Na$_{2}$LiAgAu$_{2}$Se$_{3}$ (C2/m) by r²SCANh → magnetic moment per atom 0.00 μB per atom
NiPd$_{4}$O$_{5}$ (P4$_{2}$/m) by r²SCAN+U → magnetic moment per atom 0.00 μB per atom
ZrTiS$_{3}$ (C2/m) by r²SCAN → magnetic moment per atom 0.00 μB per atom
Ca$_{3}$InTe$_{4}$ (Pm-3m) by r²SCAN → magnetic moment per atom 0.00 μB per atom